DFT results

compound, system, theory, remark, result
reaction Al(N(CH3)2)(CH3)2* → Al(CH3)2* + N(CH3)2* on Al/Sc-terminated Al3Sc(111), -, harmonic transition-state theory on optB88-vdW//rev-vdW-DF2, the same calculation in rev-vdW-DF2 missed its lab check on barriers, "log10 of the forward rate constant in s⁻¹ at 200 °C 6.5; log10 of the forward rate constant in s⁻¹ at 300 °C 7.7; log10 of the forward rate constant in s⁻¹ at 400 °C 8.5; log10 kb (s⁻¹ per site, unit coverages) at 300 °C 8.5; log10 of the reaction probability per gas-surface collision at 300 °C 0.0"
the aqueous cleavage of the B-O bond of [B(OH)F2-OSiH3]⁻ (a cluster model of borosilicate glass) by HF, "3 further explicit waters, etchant at 1 mol/L, dissociative path", ωB97M-V/SMD//B3LYP-D4, "this method missed its lab check; rough, as its top isn't a saddle", "ΔG‡ at 25 °C (maximum rise in G from the reactants or any prior minimum) 73.4 kJ/mol; decadic logarithm of the Eyring–Polanyi rate per bond in s⁻¹ at 25 °C with etchant at 1 mol dm⁻³ -0.1; log k2 (Eyring, per bond, k2 in M⁻¹ s⁻¹, 25 °C, infinite dilution) -0.1"
clean Si0.5Ge0.5(001)-2×1, "band of the bend of SiH bonded to two Cl and Si (the higher in wavenumber of 2 such; one mode per cell) at the reacting site after the step SiH2Cl2(g) → SiHCl2* + H* (at the two atoms of one dimer (bare Si and bare Si)), slab model with a cell area of 2.5 nm²", r2SCAN+rVV10, the product may have lower forms, ω_harm 779 cm-1
"wz-ZnO with Hf and compensating vacancies on 4.17% and 4.17% of the cation lattice sites, respectively", "unstressed single-domain crystal, disorder represented by a single Zn44Hf2O48 quasirandom cell", HSE06, the same calculation in r2SCAN+rVV10 missed its lab check, "d33 11.5 pm/V; d31 -5.3 pm/V; d15 -10.2 pm/V; effective thin-film piezoelectric constant d33,f, clamped in plane, along c 4.89 pm/V"
wurtzite MgO with 1 Be for Mg in 16 formula units, fully relaxed, LDA, not checked against measurements; the wurtzite cell's phonons weren't tested, energy relative to the rock-salt phase 128.9 meV per formula unit
CH2CCH2* + O* -> CH2CCH* + OH* on Ir (111), -, harmonic transition-state theory on optB88-vdW//rev-vdW-DF2, the same calculation in rev-vdW-DF2 missed its lab check on barriers, "log10 k_fwd (s⁻¹ per site, unit coverages) at 200 °C -0.8; log10 k_fwd (s⁻¹ per site, unit coverages) at 300 °C 1.6; log10 k_fwd (s⁻¹ per site, unit coverages) at 400 °C 3.3; log10 kb (s⁻¹ per site, unit coverages) at 300 °C 2.8"
Si(100)-(2×1):H with one H per dimer atom, "reaction Si-H* + Ru(PhEt)(Et-chd) → Si-Ru(PhEt)(Et-chd·H)* (Ru(PhEt)(Et-chd) = (1-ethyl-1,4-cyclohexadiene)(ethylbenzene)ruthenium), 1.18 nm² periodic slab model", r2SCAN+rVV10, not checked against measurements, "annealed-surface reaction energy, separated reactants to adsorbed products -0.88 eV"
antipolar orthorhombic Pbca Hf0.5Zr0.5O2 with an erbium cation fraction of 18.8% and a compensating oxygen-vacancy concentration of 4.69% of O sites, "fully relaxed, single Hf13Zr13Er6O61 SQS", r2SCAN+rVV10, the antipolar phase is strongly distorted; a more distorted form of the stress-free antipolar phase is lower, "Q_Bader(Er), mean 2.21 e; Q_Bader(Hf), mean 2.72 e; Q_Bader(Zr), mean 2.69 e; Q_Bader(O), mean -1.37 e"
amorphous In-Zn oxide (In:Zn = 1:1), "Zn atom (bonded to 4 O at 1.89 to 2.01 Å), defect-free, quenched sample 4", HSE06 on r2SCAN geometries, such values missed their lab check; a learned potential made the glass, ⁶⁷Zn quadrupolar coupling constant C_Q 26.3 MHz
gaseous V(NH2NH)(OH)Cl3, -, ωB97X-D3(BJ), -, magnitude of the dipole moment 7.12 D
β-Si3N4(0001) with NH2 and NH coverages of 6.0 and 6.0 nm⁻², "band of the Si-I stretch of I bonded to Si (mixed with the skeletal bend at SiH2 bonded to I and N; one mode per cell) at the reacting site after the step N-H* + SiH2I2 → N-SiH2I* + HI, slab model with a cell area of 1.5 nm²", r2SCAN+rVV10, "such values missed their lab check in r2SCAN+rVV10; the product may have lower forms; less sure, as it couples to atoms that were held", ω_harm 341 cm-1; harmonic frequency of the deuterated isotopologue (D replacing H) 328 cm-1
H at the Σ75 (3 -4 0)/(2 -11 10) 52.2° asymmetric GB in CsCl-type RuAl, "lowest-energy solute arrangement identified, 3.0 per nm²", LAK + Landauer transport, the same calculation in r2SCAN missed its lab check on pure metals' clean boundaries; a lower structure may exist, "ΔγGB (specific resistance change from the clean GB) 0.122 fΩ m²; area-normalized resistance 1.53 fΩ m²; average electron reflection coefficient, incident from the (3 -4 0) grain 67.4 %; average electron reflection coefficient, incident from the (2 -11 10) grain 67.6 %; area-normalized Landauer conductance 0.4401 ×10¹⁵ S/m²"
the gas-phase dissociation BOF → BO + F, -, PBE0-D3(BJ)//ωB97X-D3(BJ), not checked against measurements, 0 K bond dissociation energy 6.80 eV
MoF2 adsorbed on F-precovered Mo(110) with 3.6 F atoms per nm², periodic surface cell of 1.12 square nanometres, rev-vdW-DF2, -, "shortest bond from adsorbate Mo to surface Mo 2.47 Å; d(F_ads–Mo_surf), shortest 2.21 Å; Mo-F bond length of the adsorbed species 2.00 Å"
the gas-phase dissociation SiF4(py)⁻ → SiF4⁻ + pyridine, py: pyridine, ωB97M-V//ωB97X-D3(BJ), not checked against measurements, dissociation energy D_0 1.74 eV
amorphous In-Ga-Zn oxide (In:Ga:Zn = 1:1:2), "Zn atom (bonded to 5 O; 3.55 Å from the defect) at an O vacancy (charge 0; the missing O was bonded to 2 Ga and 1 Zn; nearest metals Ga at 1.6 Å, Ga at 1.6 Å, Zn at 2.4 Å, Zn at 3.2 Å and Zn at 3.6 Å)", HSE06 on r2SCAN geometries, such values missed their lab check; a learned potential made the glass, ⁶⁷Zn quadrupolar coupling constant C_Q 23.7 MHz